DFT results

interfacial Si dangling bond (O₂Si back-bonds) at the Si(110)/SiO₂ interface, 1.4 Å into the amorphous SiO2 from interface 1, total charge 0, reaction: Si-F + H2O → Si-OH + HF / r2SCAN+rVV10 + transition-state theory with a kT/h prefactor (remark: one path at one site in one model; a route with other bond changes is lower; not checked against measurements) / log10 of the zero-point-corrected forward rate per second (at 125 °C): -8.2 / log10 of the zero-point-corrected forward rate per second (at 400 °C): 0.6